Within PBEsol, Ag2SbSn (P21/m, no. 11) is found to have a DOS within ~0.4 eV of EF of 0.365 states/eV per atom.
Within HISS, CNNb2 (P3m1, no. 156) is found to have a DOS within ~0.4 eV of EF of 0.283 states/eV per atom.
Within SCAN, Ge_Al (next to 8 Al and 4 V) in Al6TaV (P4/mmm, no. 123) (4.17% Ge substitution) is found to have a DOS within ~0.4 eV of EF of 0.244 states/eV per atom.
Within SCAN, bromine incorporated on the tungsten sublattice in tungsten aluminum oxide (WAlO4) (Cmmm) (1 in every 4 substituted) (remark: doubtful: the average over energy may be far from the value at the Fermi level itself, and can even change the other way) is found to have a DOS within ~0.4 eV of EF of 0.222 states/eV per atom.
O_i× in Ge2PbSr2 (Cmmm, no. 65) (30-atom supercell) was studied in MVS, where its DOS within ~0.4 eV of EF equals 0.308 states/eV per atom.
H_i× in GeIr4La2Sn3 (P-4m2, no. 115) (30-atom supercell) was studied in PBEsol, where its DOS within ~0.4 eV of EF equals 0.514 states/eV per atom.
Ba_Au× in Ag4AuBa5 (P4/mmm, no. 123) (40-atom supercell) was studied in PBEsol, where its DOS within ~0.4 eV of EF equals 0.798 states/eV per atom.
orthorhombic P2W was studied in MN12-L, where its DOS within ~0.4 eV of EF equals 0.174 states/eV per atom.
V_Al× in Al2Mo5Ti (R-3m, no. 166) (32-atom supercell) was studied in r2SCAN, where its DOS within ~0.4 eV of EF equals 0.728 states/eV per atom.
Sc_Ti in TaTiW4 (Cmmm, no. 65) (1 out of 6) was studied in PBEsol, where its DOS within ~0.4 eV of EF equals 0.717 states/eV per atom.
Within r2SCAN, V_Sr× (next to 4 Ge and 3 Ir) in GeIrSr2 (Amm2, no. 38) (32-atom supercell) is found to have a DOS within ~0.4 eV of EF of 0.520 states/eV per atom.
Within PBEsol, SnGe5Si5C (Cm) is found to have a DOS within ~0.4 eV of EF of 0.138 states/eV per atom and an enthalpy of mixing ΔH_mix from the Cm end members Sn6Si5C and Ge6Si5C of 37.34 meV/atom.
Within r2SCAN, HfCrAl6 (P4/mmm) is found to have a DOS within ~0.4 eV of EF of 0.314 states/eV per atom, a spin polarization near the Fermi level of -23.00 % and a maximum site-projected spin moment of 2.904 μB.
Within PBEsol, V_Cr× in AlCrPt2 (P4/mmm, no. 123) (32-atom supercell) is found to have a DOS within ~0.4 eV of EF of 0.605 states/eV per atom, a spin polarization near the Fermi level of 38.19 %, a total magnetic moment per cell of 24.66 μB and a maximum site-projected spin moment of 3.135 μB.
As4ReRh3 (Pm, no. 6) was studied in HSE06, where its DOS within ~0.4 eV of EF equals 0.351 states/eV per atom.
Within HSE06, B_C in C2PS3Y6 (C2/m, no. 12) (1 out of 6) is found to have a DOS within ~0.4 eV of EF of 0.124 states/eV per atom.
Within HSE06, In substituting for Zr in ZrSi2 (C2/c) (1 in 10) is found to have a DOS within ~0.4 eV of EF of 0.246 states/eV per atom.
Pb_Sn in NSnTi2 (P63/mmc, no. 194) (1 out of 8) was studied in r2SCAN, where its DOS within ~0.4 eV of EF equals 0.623 states/eV per atom.
Within PBEsol, Al_In in Ag3BaIn4 (P4/mmm, no. 123) (25% Al substitution) is found to have a DOS within ~0.4 eV of EF of 0.431 states/eV per atom.
Within PBEsol, H_i× in FeIn5La (P4/mmm, no. 123) (28-atom supercell) (remark: not the ground state; doubtful) is found to have a DOS within ~0.4 eV of EF of 0.551 states/eV per atom, a spin polarization near the Fermi level of -3.04 %, a total magnetic moment per cell of 0.363 μB and a maximum site-projected spin moment of 1.922 μB.
Al5W (P6322, no. 182) was studied in HSE06, where its DOS within ~0.4 eV of EF equals 0.158 states/eV per atom.
Within HISS, vanadium replacing Nb (next to 13 Nb and 1 Pd) in Nb2Pd (P4/nmm, no. 129) (1 out of 16) is found to have a DOS within ~0.4 eV of EF of 0.609 states/eV per atom.
Bi3Sb2Se2 (P-1) was studied in WC, where its DOS within ~0.4 eV of EF equals 0.332 states/eV per atom.
Within HSEsol, Tl_Ga in Au4GaGe3La2 (P-4m2, no. 115) (1 out of 4) is found to have a DOS within ~0.4 eV of EF of 0.286 states/eV per atom.
Within PBEsol, Fe14IrV (Cmmm, no. 65) (remark: doubtful) is found to have a DOS within ~0.4 eV of EF of 0.834 states/eV per atom, a spin polarization near the Fermi level of 15.10 % and a maximum site-projected spin moment of 2.434 μB.
CaGa8Ni4 (C2/m, no. 12) was studied in r²SCAN+rVV10, where its DOS within ~0.4 eV of EF equals 0.340 states/eV per atom.
Ti_Sc in GaNiPdSc (F-43m, no. 216) (1 out of 8) was studied in HSE06, where its DOS within ~0.4 eV of EF equals 0.436 states/eV per atom.
Within rVV10, Pt_Se× (site 7 of 9) in ordered PtSe1.8Te0.2 (P1, no. 1) (30-atom supercell) is found to have a DOS within ~0.4 eV of EF of 0.282 states/eV per atom.
Within AM05, Mg3Ni7RhY (Cm, no. 8) is found to have a DOS within ~0.4 eV of EF of 0.935 states/eV per atom.
Within r2SCAN, MgLa2Pd3As4 (P-4m2) is found to have a DOS within ~0.4 eV of EF of 0.322 states/eV per atom.
Within PBEsol, V substituting for W (site 1 of 5) in TaW5Mo (Fmm2) (5% V) is found to have a DOS within ~0.4 eV of EF of 0.463 states/eV per atom.
Al_Ga× (site 1 of 3) in Al3Ga4Sr2Zn (P-4m2, no. 115) (30-atom supercell) was studied in WC, where its DOS within ~0.4 eV of EF equals 0.260 states/eV per atom.